Calculations on a (010)-oriented surface of ordered Hf0.5Zr0.5O2 (No. 11) (film thickness 3.6 Å) with HSE06@PBE yield an electron affinity of 1.84 eV. Calculations on a two-dimensional structure of ordered BiSbSe1.5Te1.5 (No. 6) (1 monolayer) with PBE+D3(BJ) (remark: doubtful) yield an electron affinity of 4.71 eV. In the lab, ZrO2 (phase not stated) shows an electron affinity of 2.4 eV. Calculations on a (001)-oriented surface of monoclinic ZrO2 (No. 14) (film thickness 8.0 Å) with rSCAN yield an electron affinity of 3.18 eV. With HSE06@PBE, we obtain for a sheet of Sb2STe2 (R3m) (2 layers) (remark: doubtful) an electron affinity of 3.69 eV. With DFT-PBE, we obtain for a two-dimensional structure of W2MoTe3Se3 (remark: doubtful) an electron affinity of 3.78 eV. As measured, HfO2 (phase not stated) has an electron affinity of 2.7 eV. Calculations on a (010)-oriented surface of m-HfO2 (film thickness 7.7 Å) with DFT-PBEsol yield an electron affinity of 1.88 eV. Calculations on a (010)-oriented surface of In3Ga3Sb2As4 (No. 8) (film thickness 19.2 Å) with DFT (LDA) yield an electron affinity of 4.43 eV. With HSE06@PBE, we obtain for a two-dimensional structure of ordered In0.5Ga0.5Se0.5Te0.5 (No. 160) (3-layer slab) (remark: doubtful) an electron affinity of 4.89 eV.